First-principles data

Crystal; Space group; System; experiment; Functional; Remark; Result
tetragonal Rh5SiZn4; P4/mmm; (101) facet, 11.6 Å thick; -; r2SCAN+D3(BJ); -; N(E) within ~0.2 eV of EF 0.478 states/eV per atom
cubic F6ReSr; Fm-3m; (001) facet, 13.0 Å thick; -; HISS; -; magnetic moment 0.38 μB/atom
hexagonal Ni3Sc2Zn; P63/mmc; (10-10) facet, 12.9 Å thick; -; PET-OMat-S (machine-learned potential); -; γ_surf 1.63 J/m^2
H2MnOCl2; Pnma; (100) surface, 8.9 Å film; -; HSE12; -; electron affinity χ 2.12 eV
monoclinic Ca3Ge4Ir2; C2/m; (010) facet, 4.3 Å thick; -; DFT (PBEsol); -; γ_surf 1.12 J/m^2
monoclinic Ni2Si2TiW; P21/m; -; -; hybrid DFT (HSE06); -; N(E) within ~0.4 eV of EF 0.389 states/eV per atom
hcp Ru; -; Ag_{Ru}, dopant: Ag, 4.17%; -; vdW-DF-C09; -; N(E) within ~0.4 eV of EF 0.888 states/eV per atom
rhombohedral Ge15Sn; R3m; V_{Ge}^0 (site 2 of 15), 48-atom cell, Sn-rich growth conditions; -; DFT (LDA); doubtful: it includes the strain energy of another functional's geometry; defect formation enthalpy ΔHf 2.86 eV
triclinic Pb7S5Se2; P-1; -; -; hybrid DFT (HSE06); -; "calculated maximum gap around the Fermi energy 0.829 eV; calculated energy gap between occupied and unoccupied states 0.829 eV"
wurtzite OZn; -; -; refractive index = 2.01 (average index); SCAN; -; "photon energy at which the absorption coefficient reaches 10 μm⁻¹ 2.739 eV; reflectivity at 589 nm 11.79 %; n(589 nm) 1.994; absorption index k at 589 nm 0.279; n(193 nm) 2.073; absorption index k at 193 nm 0.449"
orthorhombic Br3FeTl; Pnma; (010) facet, 7.6 Å thick; -; HISS; -; maximum local spin moment 3.611 μB
monoclinic AgLa2Si; P21/m; -; -; DFT (r2SCAN); -; N(E) within ~0.4 eV of EF 0.909 states/eV per atom
delta-Al3Pd2; -; -; -; PBEsol+SOC; -; N(E) within ~0.4 eV of EF 0.239 states/eV per atom
monoclinic AlN6Sc4Y; C2/m; (100) facet, 14.2 Å thick; -; PET-OMat-S+D3(BJ) (machine-learned potential); doubtful: the cell's symmetry or starting geometry may have kept it from a lower structure; γ_surf 3.14 J/m^2
cubic FeRuScZr; F-43m; (110) facet, 4.5 Å thick; -; DFT (PBEsol); -; magnetic moment 0.45 μB/atom
STeW; -; As_{Te} in a sheet, 1 in every 12 substituted; -; DFT (r2SCAN); -; energy of substitution 0.78 eV